Crystal & System & Method & Shortest bond from adsorbate F to surface Zr [Å] \\
\hline
atomic F adsorbed on fluorinated monoclinic ZrO2(001), with 7.5 bridging F per nm² & coverage of 0.93 nm⁻² & r²SCAN+rVV10 & 1.92 \\